Computed values

The (001) surface of Mn5Co6Si (Immm) (5.9 Å film) was studied in PBEsol+DMFT, where its largest long-lived d-shell local moment in the paramagnetic state equals 3.639 μ_B and its max. d-shell μ_inst equals 3.779 μ_B. Within PBEsol+DMFT, Fe2CoAl (F-43m) is found to have a largest long-lived d-shell local moment in the paramagnetic state of 2.327 μ_B and a max. d-shell μ_inst of 2.611 μ_B. Within PBEsol+DMFT, gamma′-Co₃Ti is found to have a largest long-lived d-shell local moment in the paramagnetic state of 0.325 μ_B and a max. d-shell μ_inst of 1.616 μ_B. Within PBEsol+DMFT, Re replacing Mn in manganese cobalt silicide (Mn₃Co₈Si₅) (Pm-3m) (1 in 6) is found to have a largest long-lived d-shell local moment in the paramagnetic state of 3.367 μ_B and a max. d-shell μ_inst of 3.553 μ_B. Within PBEsol+DMFT, a neutral Mo antisite on the Te site (site 3 of 3) in ordered W₀.₇₅Mo₀.₂₅S₁.₂₅Te₀.₇₅ (Cm) (24-atom cell) is found to have a largest long-lived d-shell local moment in the paramagnetic state of 1.850 μ_B and a max. d-shell μ_inst of 2.408 μ_B. Within PBEsol+DMFT, Fe substituting for Co in BaCo2F6 (P-31m) (1 in 6) is found to have a largest long-lived d-shell local moment in the paramagnetic state of 3.912 μ_B and a max. d-shell μ_inst of 3.922 μ_B. Bi replacing Sb in La₃Mn₂O₁₄Sb₃ (R-3m) (1 in 6) was studied in PBEsol+DMFT, where its largest long-lived d-shell local moment in the paramagnetic state equals 4.843 μ_B and its max. d-shell μ_inst equals 4.859 μ_B. Within PBEsol+DMFT, zirconium titanium telluride (ZrTi₂Te₆) (P-31m) is found to have a largest long-lived d-shell local moment in the paramagnetic state of 0.120 μ_B, a max. d-shell μ_inst of 1.532 μ_B and a quasiparticle mass enhancement of 1.117. Within PBEsol+DMFT, a (001) slab of FeZn₂ intermetallic (Cmcm) (10.5 Å film) is found to have a largest long-lived d-shell local moment in the paramagnetic state of 2.287 μ_B and a max. d-shell μ_inst of 2.565 μ_B. Within PBEsol+DMFT, NiPS (P21/c) is found to have a largest long-lived d-shell local moment in the paramagnetic state of 0.140 μ_B, a max. d-shell μ_inst of 1.062 μ_B and a quasiparticle mass enhancement of 1.240. Sn replacing As in iron nickel arsenide (Fe₂Ni₉As) (P4/mmm) (1 in 4) was studied in PBEsol+DMFT, where its largest long-lived d-shell local moment in the paramagnetic state equals 2.568 μ_B and its max. d-shell μ_inst equals 2.780 μ_B. CoCu₃ intermetallic (P-6m2) was studied in PBEsol+DMFT, where its largest long-lived d-shell local moment in the paramagnetic state equals 0.917 μ_B, its max. d-shell μ_inst equals 1.618 μ_B and its quasiparticle mass enhancement equals 2.418. RuCuO4 (Pnc2) was studied in PBEsol+DMFT, where its largest long-lived d-shell local moment in the paramagnetic state equals 0.341 μ_B and its max. d-shell μ_inst equals 1.738 μ_B. Mn₃Co₄Ga intermetallic (I4/mmm) was studied in PBEsol+DMFT, where its largest long-lived d-shell local moment in the paramagnetic state equals 3.376 μ_B and its max. d-shell μ_inst equals 3.570 μ_B. Within PBEsol+DMFT, TaRu₂In intermetallic (P4/mmm) is found to have a largest long-lived d-shell local moment in the paramagnetic state of 0.067 μ_B, a max. d-shell μ_inst of 1.470 μ_B and a quasiparticle mass enhancement of 1.170. Within PBEsol+DMFT, Si substituting for Al (site 1 of 2) in Al2TiO5 (Cmc21) (1 in 12) is found to have a largest long-lived d-shell local moment in the paramagnetic state of 0.944 μ_B and a max. d-shell μ_inst of 1.397 μ_B. Within PBEsol+DMFT, Bi₂GeMnS₆ (R3) (remark: not the ground state) is found to have a largest long-lived d-shell local moment in the paramagnetic state of 3.652 μ_B and a max. d-shell μ_inst of 3.834 μ_B. Within PBEsol+DMFT, a (0001) slab of Pd₂Sn₃ intermetallic (P6₃/mmc) (6.5 Å film) is found to have a largest long-lived d-shell local moment in the paramagnetic state of 0.015 μ_B, a max. d-shell μ_inst of 0.695 μ_B and a quasiparticle mass enhancement of 1.008. A (100) slab of silver copper thallium chloride (AgCuTl₂Cl₆) (I4/mmm) (6.9 Å film) was studied in PBEsol+DMFT, where its largest long-lived d-shell local moment in the paramagnetic state equals 0.021 μ_B and its max. d-shell μ_inst equals 0.363 μ_B. Within PBEsol+DMFT, D019 Fe3Ge (P63/mmc) is found to have a largest long-lived d-shell local moment in the paramagnetic state of 1.329 μ_B and a max. d-shell μ_inst of 2.112 μ_B. Ge substituting for Fe (next to 8 Fe) in D03 Fe3Ga (Fm-3m) (16.7% Ge) was studied in PBEsol+DMFT, where its largest long-lived d-shell local moment in the paramagnetic state equals 2.240 μ_B and its max. d-shell μ_inst equals 2.552 μ_B. Within PBEsol+DMFT, Mn replacing Al (site 1 of 2) in strontium aluminum oxide (SrAl₄O₇) (C2/c) (1 in 8) is found to have a largest long-lived d-shell local moment in the paramagnetic state of 3.877 μ_B and a max. d-shell μ_inst of 3.951 μ_B. Within PBEsol+DMFT, a (110) slab of tantalum molybdenum nitride (TaMoN) (P4/nmm) (4.3 Å film) is found to have a largest long-lived d-shell local moment in the paramagnetic state of 0.104 μ_B, a max. d-shell μ_inst of 1.754 μ_B and a quasiparticle mass enhancement of 1.058. Within PBEsol+DMFT, B replacing N (site 1 of 5) in CCr₃N₅Ti₃ (P3m1) (1 in 20) (remark: not the ground state) is found to have a largest long-lived d-shell local moment in the paramagnetic state of 2.800 μ_B and a max. d-shell μ_inst of 3.040 μ_B.